Calculated properties

Ga4AlSb5 [Cm], neutral Sb vacancy (site 4 of 5), 30-atom cell / PBEsol / mean outward relaxation of the nearest neighbours around the defect: -0.512 angstrom / maximum atomic displacement in the host lattice: 0.778 angstrom
LaScAl2O6 [Imm2], (100) surface, 10.6 Å film / r2SCAN+rVV10 (remark: doubtful: the cells may differ in a second way, such as a distortion that only some of them made, so their differences needn't come from the stated change) / ionization energy: 5.88 eV
monoclinic Al15AgNi2Co3 [#8] / MACE-MPA-0 (machine-learned potential) / ΔHf: -0.17 eV atom⁻¹
orthorhombic GeS2 [#43], bismuth replacing sulfur (site 2 of 3), 1 in 24 / PBEsol / cell length a: 11.22 angstrom / unit-cell edge length b: 22.39 angstrom / c-axis length: 8.184 angstrom / mean distance between the dopant and its 2 nearest neighbours: 2.721 angstrom / volume change per atom: 3.658 %
monoclinic Ag5Pd2 [#15] / EAM (force field) / volume: 16.4 A^3/atom
Cr3Si-type PtMo3, arsenic replacing platinum, 25% As / HSE06 / electronic density of states near the Fermi level (within about 0.4 eV): 0.627 states/eV per atom
cubic In7Te [#225], neutral indium antisite on the tellurium site, 32-atom cell, Te-rich / HSE06 (remark: doubtful: it includes the strain energy of another functional's geometry) / E_form: 0.33 eV
orthorhombic Ga2SrSe2Te2 [#66], neutral strontium antisite on the tellurium site, 28-atom cell, from the pure elements / PBEsol+D3 (remark: doubtful: it includes the strain energy of another functional's geometry) / E_form: 0.39 eV